HSE06 gives C12H8F2OS (P-1, #2) a calculated minimum direct energy gap of 3.86 eV and a calculated band gap including spin-orbit coupling of 3.77 eV.
r²SCAN gives Au6Zn5Ga (Cmmm) a N_5d(EF) of Au in states/(eV·Au atom) of 0.059, a N_3d(EF) of Zn in states/(eV·Zn atom) of 0.005, a N_4s(EF) of Ga in states/(eV·Ga atom) of 0.12 and a N_4p(EF) of Ga in states/(eV·Ga atom) of 0.33.
r²SCAN gives Pt2FeAl (P4/mmm) a L* value of 84, an a* (CIELAB colour) of -2, a b* value of 4 and a CIELAB chroma C* of 5.
r²SCAN predicts that ScZn11Si (C2/m) has a mean atomic volume of 14.8 A^3/atom.
r²SCAN+rVV10 gives TaOsTe4 (Pmn21) a bare plasma frequency ωpl of 1.63 eV, a Fermi-surface rms average of vF of 2.81 ×10⁵ m/s, a ρ·λ of 56.3 ×10⁻¹⁶ Ω m², a smallest principal plasma frequency of 0.80 eV, a maximum Drude plasma frequency of 2.48 eV and an electrical resistivity times electron mean free path (ρ·λ) for transport along the best axis of 26.4 ×10⁻¹⁶ Ω m².
r²SCAN+rVV10 gives thallium bismuth selenide (R-3m, #166) a 4p orbital population per Se atom (occupied states) of 4.5 and a normalized first moment of the occupied Se 4p projected density of states about the VBM of -2.60 eV.
r²SCAN predicts that In2Zn9Y (R-3m, #166) has a wavelength of the reflectance dip of 580 nm and a minimum reflectance of the dip of 73 %.
HSE06 gives ScYCTe (P-3m1, #164) a calculated band gap including spin-orbit coupling of 0.00 eV.
r²SCAN+rVV10 shifted to the HSE06 gap predicts that ThAg2RbCl8 (P-1, #2) has a refractive index at 589 nm in a direction 14° from the a axis of 0.82, a refractive index n for 589 nm light polarised at 51° to the c axis of 1.83 and a n(589 nm) at 29° from the b axis of 1.83.
HSE06 gives Cs2WI6 (Fm-3m) a calculated E_gap of 0.99 eV.
r²SCAN predicts that BiGeSbO6 (P312, #149) has a r2SCAN band gap without spin-orbit coupling of 3.03 eV.
r²SCAN+rVV10 gives BaSbS2F (P-1, #2) a calculated smallest same-k valence-to-conduction gap with SOC of 2.05 eV.